DFT results

When the reaction O-Ge(OMe)3* + Te(SiMe3)2 → O-Ge(OMe)2(Te(SiMe3))* + SiMe3(OMe) (ligand swap with a co-reactant; following O-H* + Ge(OMe)4 → O-Ge(OMe)3* + MeOH; the grafted Ge is bonded to one O of the surface) on α-cristobalite SiO$_2$(101) slab with 4.9 single Si–OH groups per square nanometer of surface (1.63 nm² supercell) is calculated with r²SCAN+rVV10 (remark: charges from the smooth valence density), the Bader charge of the reacting Ge atom at the transition state is 2.12 e, the Bader charge of the reacting O atom at the transition state is -1.27 e, the Bader charge of the reacting Te atom at the transition state is -0.58 e and the Bader charge of the reacting Si atom at the transition state is 2.60 e.